Simulation summary

crystal	symmetry	functional	avg. NN distance at the Sn site (7 neighbors) [Å]
HfSnS₄	P2₁/m	PBEsol	2.706